Calculated properties

formula	space group	system	method	remark	result
Nb$_{2}$Cr$_{3}$Mn	R$\bar{3}$m	-	r2SCAN meta-GGA	-	smallest chromium–chromium separation d$_{min}$ 2.43 Å; d$_{NN}$(Cr–Mn) 2.50 Å; d$_{NN}$(Nb–Mn) 2.85 Å
BaCa5As4	C2/m	-	r2SCAN+rVV10	-	energy separation between the two highest valence bands 0.31 eV
VMoN2	P63/mmc	-	r2SCAN meta-GGA	-	Mo quadrupolar coupling constant C$_{Q}$ (absolute value) 0.169 MHz; highest zero-field quadrupole resonance frequency of the Mo nuclei 0.046 MHz; main component V$_{zz}$ of the EFG tensor at N 0.15 ×10²¹ V/m²; EFG asymmetry parameter η at the N site 0.56; N quadrupolar coupling constant C$_{Q}$ (absolute value) 0.076 MHz; highest zero-field quadrupole resonance frequency of the N nuclei 0.067 MHz
NaAlVCl$_{6}$	P$\bar{3}$1c	-	r2SCAN+U shifted to the HSE06 gap	-	refractive index n (λ → ∞) 1.75; high-frequency relative permittivity 3.05; real part of the complex refractive index at 589 nm 1.77; long-wavelength refractive-index anisotropy 0.036; birefringence at 589 nm 0.040; V-number 43
Ti2VAuC	P4/mmm	-	r2SCAN meta-GGA	-	largest local spin moment inside an integration sphere 1.10 Bohr magnetons
Fe(N$_{2}$H$_{5}$)$_{2}$(SO$_{4}$)$_{2}$	P$\bar{1}$	-	r2SCAN+U+rVV10	-	elastic constant C$_{45}$ 1.7 GPa; elastic constant C$_{46}$ 4.0 GPa; elastic constant C$_{56}$ 3.7 GPa
Y$_{3}$AgGa$_{3}$Ge$_{2}$	P$\bar{6}$2m	-	r2SCAN meta-GGA	-	position of the reflectivity dip 660 nm; reflectivity at the dip 51 %
SrYNi$_{2}$In$_{4}$	Amm2	-	r2SCAN meta-GGA	-	Y 4d electron count per atom (filled states) 2.0; occupied Y 4d band center relative to the Fermi level -2.16 eV; Ni 3d electron count per atom (filled states) 9.0; occupied Ni 3d band center relative to the Fermi level -1.60 eV; In 5s electron count per atom (filled states) 1.2; occupied In 5s band center relative to the Fermi level -5.79 eV
KGa(SeO$_{4}$)$_{2}$	C2/m	-	r2SCAN meta-GGA	-	r2SCAN-calculated gap in the absence of spin-orbit effects 3.75 eV
Ca$_{3}$CoIn$_{3}$Sn$_{2}$	P$\bar{6}$2m	-	r2SCAN+SOC	-	orbital moment μ$_{L}$ of Co for spins parallel to the c axis 0.079 Bohr magnetons; m$_{orb}$(Co) for M ∥ [120] 0.109 Bohr magnetons
Zr3Co2Au3	P-62m	-	r2SCAN meta-GGA	-	average Zr Bader charge 1.62 e; average Co Bader charge -0.95 e; average Au Bader charge -0.99 e
Sc$_{5}$As$_{2}$Te$_{2}$	Cmce	-	r2SCAN meta-GGA	-	Te 5s electron count per atom (filled states) 1.7; occupied Te 5s band center relative to the Fermi level -12.72 eV; Te 5p electron count per atom (filled states) 4.6; occupied Te 5p band center relative to the Fermi level -4.40 eV
La$_{3}$Pt$_{8}$Ag	R3m	-	r2SCAN meta-GGA	-	smallest platinum–platinum separation d$_{min}$ 2.71 Å; d$_{NN}$(La–Pt) 3.06 Å; d$_{NN}$(Pt–Ag) 3.08 Å
LiBaAgSiS$_{4}$	I$\bar{4}$	-	r2SCAN meta-GGA	-	conduction-band density-of-states effective mass 0.48 m₀; conduction-band effective DOS at room temperature 8.5e+18 per cm³; energy separation between the two lowest conduction bands 1.34 eV; hole eff. mass 0.87 m₀; hole DOS effective mass 0.83 m₀; hole effective density of states (Nv) at room temperature 1.9e+19 per cm³
Sr$_{2}$IrAgN	P4/mmm	-	r2SCAN meta-GGA	-	main component V$_{zz}$ of the EFG tensor at Sr -9.26 ×10²¹ V/m²; EFG asymmetry parameter η at the Sr site 0.26; Sr quadrupolar coupling constant C$_{Q}$ (absolute value) 68.3 MHz; highest zero-field quadrupole resonance frequency of the Sr nuclei 11.3 MHz; main component V$_{zz}$ of the EFG tensor at Ag -4.01 ×10²¹ V/m²; EFG asymmetry parameter η at the Ag site 0.00
CsAg$_{2}$ZrCl$_{8}$	P$\bar{1}$	-	r2SCAN+rVV10	-	bare plasma frequency ω$_{pl}$ 1.08 eV; r.m.s. Fermi speed 2.27 ×10⁵ m/s; electrical resistivity times electron MFP 97.8 ×10⁻¹⁶ Ω m²; smallest principal plasma frequency 0.09 eV; largest principal value of ω$_{p}$ 1.85 eV; figure of merit ρλ along the optimal transport axis 33.6 ×10⁻¹⁶ Ω m²
Hf$_{3}$Fe$_{2}$Ir	P4/mmm	-	r2SCAN meta-GGA	-	spectral reflectance R(λ) at 450 nm 47 %; spectral reflectance R(λ) at 550 nm 49 %; spectral reflectance R(λ) at 633 nm 49 %; spectral reflectance R(λ) at 650 nm 50 %
Ra3Os2O9	R-3m	-	r2SCAN meta-GGA	With all its spins parallel, the crystal lies 101 meV per spin above this order in r2SCAN, which is far more than in the model. So its spins don't follow the model, and none of these values can be relied on	Θ$_{CW}$ -228 K
Y$_{8}$C$_{3}$NS$_{4}$	R$\bar{3}$m	-	r2SCAN meta-GGA	-	elastic constant C$_{11}$ 223 GPa; elastic constant C$_{12}$ 62.3 GPa; elastic constant C$_{13}$ 62.4 GPa; elastic constant C$_{33}$ 216 GPa; elastic constant C$_{44}$ 89.9 GPa; elastic constant C$_{14}$ -14.0 GPa
VPd$_{2}$Pt$_{6}$	C2/m	-	r2SCAN meta-GGA	-	bare plasma frequency ω$_{pl}$ 3.99 eV; r.m.s. Fermi speed 2.91 ×10⁵ m/s; electrical resistivity times electron MFP 10.5 ×10⁻¹⁶ Ω m²; smallest principal plasma frequency 3.06 eV; largest principal value of ω$_{p}$ 4.78 eV; figure of merit ρλ along the optimal transport axis 8.08 ×10⁻¹⁶ Ω m²
MnPd2Te6	C2/m	-	HSE06 hybrid DFT	-	calculated E$_{gap}$ 0.0 eV
YPu$_{2}$F$_{8}$	C2/m	-	r2SCAN+U	-	Pu spin moment magnitude (with SOC) 4.63 Bohr magnetons; total spin moment M$_{spin}$ with spin–orbit coupling (SOC) 10.73 μB per formula unit
MgPd$_{3}$Au$_{4}$	C222	-	r2SCAN meta-GGA	-	unscreened free-carrier plasma energy ħω_p 5.60 eV; minimum unscreened plasma energy over polarizations 5.47 eV; plasmonic quality factor −ε$_{1}$/ε$_{2}$ at 633 nm 0.45; solar-weighted absorptance of an optically thick sample 34 %; luminous transmittance of a 10 nm thick film 29 %; width of the photon-energy range with hyperbolic dispersion 0.00 eV
YHf$_{2}$Pd$_{9}$	P4/mmm	-	r2SCAN meta-GGA	-	mean atomic volume 16 Å³/atom
Li$_{2}$Ba$_{2}$SbP	P$\bar{6}$m2	-	r2SCAN+rVV10 shifted to the HSE06 gap	-	index of refraction at 589 nm for light polarized perpendicular to the c-axis 3.89; index of refraction for c-polarized light (589 nm) 3.61
C$_{16}$H$_{14}$N$_{2}$O$_{10}$	P$\bar{1}$	-	HSE06 hybrid DFT	-	calculated direct gap E$_{g}$^dir 2.94 eV; calculated band gap with SOC 2.91 eV
KLiGaI$_{3}$	P2$_{1}$/m	-	r2SCAN+rVV10	-	energy above the convex hull 90 meV/atom; atomization energy per atom 2.74 eV atom⁻¹; mass per unit volume 3.65 g/cm3; DFT+SOC formation energy -1.066 eV atom⁻¹
CeCr(PO$_{4}$)$_{2}$	P$\bar{3}$	-	r2SCAN+U	-	d$_{NN}$(P–O) 1.53 Å; d$_{NN}$(Cr–O) 1.96 Å; d$_{NN}$(Ce–O) 2.63 Å
MgMn$_{2}$(PO$_{4}$)$_{2}$F$_{2}$	P$\bar{1}$	-	r2SCAN+U	-	bulk modulus K 94 GPa
KHCl$_{2}$	I4/mcm	-	r2SCAN+rVV10	-	ab-plane effective electron mass 0.44 m₀; electron m* (∥ c) 0.43 m₀
IrCuZn$_{2}$	I4/mmm	193Ir Mössbauer spectrum	r2SCAN meta-GGA	-	Ir Mössbauer shift δ (w.r.t. Ir metal) -0.41 mm/s
Ca$_{2}$MgIr$_{2}$In$_{3}$	Cm	-	r2SCAN meta-GGA	-	elastic constant C$_{46}$ 2.7 GPa